Task: estimate the GGA-PBE result for the (11-20) facet of L11 CoPt (t_film = 5.4 Å).
Answer: vacuum work function 4.86 eV

Q: What does GGA-PBE give for a thin film exposing the (110) face of platinum nickel silicide PtNiSi2 (ca. 9 Å thick, outermost nickel exchanged for iridium)?
A: The vacuum work function is 4.92 eV.

As measured, CoSi2 (Fm-3m) has a work function of 4.62 eV (polycrystal).
Q: What does GGA-PBE give for the (111) facet of fluorite-type CoSi2 (t_film = 9.3 Å)?
A: The vacuum work function is 5.17 eV.

When Au (Fm-3m) is measured, the work function is 5.1 eV (approximate).
Q: What does RPBE give for the (0001) facet of 4H-Au (space group P63/mmc) (t_film = 16.8 Å)?
A: The vacuum work function is 4.95 eV.

Q: What does GGA-PBE give for the (11-20) facet of palladium nickel bismuth antimonide PdNiBiSb (space group P3m1) (t_film = 8.3 Å)?
A: The vacuum work function is 4.47 eV.

Task: estimate the GGA-PBEsol result for the (100) surface of SrCdSi3 (space group I4mm) (9.3 Å film).
Answer: vacuum work function 3.41 eV

Q: What does GGA-PBE give for the (110) facet of Co-Ni-Al compound CoNi2Al3 (space group P4/mmm) (t_film = 8.0 Å)?
A: The vacuum work function is 4.76 eV.

Q: What does r²SCAN give for the (010) surface of W3Mo (space group Cmmm) (4.5 Å film)?
A: The vacuum work function is 4.60 eV.

Q: What does GGA-PBEsol give for the (010) surface of TiB (space group Pnma) (9.1 Å film)?
A: The vacuum work function is 3.92 eV.

Task: estimate the GGA-PBEsol result for the (101) facet of barium copper arsenide BaCu2As2 (space group I4/mmm) (t_film = 7.9 Å).
Answer: vacuum work function 4.41 eV

Task: estimate the r²SCAN result for the (11-20) facet of barium nitride Ba2N (space group R-3m) (t_film = 3.9 Å).
Answer: vacuum work function 1.67 eV

Task: estimate the GGA-PBE result for the (100) facet of lanthanum bismuth antimonide La4BiSb (space group I4mm) (t_film = 9.4 Å).
Answer: vacuum work function 2.84 eV

Task: estimate the r2SCAN+D3(BJ) result for a two-dimensional crystal of ordered Zr0.5Ti0.5Se2 (space group P2/m) (3L).
Answer: vacuum work function 5.44 eV

Q: What does BLYP give for the (001) facet of chromium telluride CrTe (space group Fm-3m) (t_film = 11.4 Å)?
A: The vacuum work function is 3.94 eV.

Q: What does r²SCAN give for the (100) surface of LaIrGe3 (space group I4mm) (6.7 Å film)?
A: The vacuum work function is 4.10 eV.

Q: What does GGA-PBEsol give for the (010) facet of Fe-Ni-Al compound Fe2Ni3Al5 (space group C2/m) (t_film = 7.9 Å) (remark: doubtful)?
A: The vacuum work function is 4.90 eV.

Task: estimate the GGA-PBEsol result for the (100) facet of Ag-Cu-Sn compound Ag2CuSn (space group P21/m) (t_film = 9.8 Å).
Answer: vacuum work function 4.46 eV

Q: What does HSE give for the (100) facet of Ru-Al compound RuAl2 (space group I4/mmm) (t_film = 4.7 Å)?
A: The vacuum work function is 4.32 eV.

Q: What does r²SCAN give for a (010) film of Th2SiGe (about 12 Å thick (on the ordered crystal's own axes), with Zr for the outermost Th)?
A: The vacuum work function is 3.90 eV.

When FeB (Pnma) is measured, the work function is 3.6 eV.
Q: What does BLYP give for the (001) facet of β-FeB (space group Pnma) (t_film = 4.0 Å)?
A: The vacuum work function is 4.24 eV.

Q: What does GGA-PBE give for the (010) facet of ordered Hf0.5Ti0.5Si (space group P21/m) (t_film = 5.6 Å)?
A: The vacuum work function is 3.96 eV.

Task: estimate the r²SCAN result for a thin film exposing the (100) face of Al-Cu compound AlCu (ca. 11 Å thick, outermost aluminum exchanged for indium).
Answer: vacuum work function 4.21 eV

Task: estimate the GGA-PBE result for In on the Ge site in a sheet of GeGaSbTe4 (site fraction 1/4) (remark: doubtful).
Answer: vacuum work function 4.76 eV

Task: estimate the GGA-PBE result for the (001) surface of CrB-type CaSi (space group Cmcm) (5.8 Å film).
Answer: vacuum work function 3.49 eV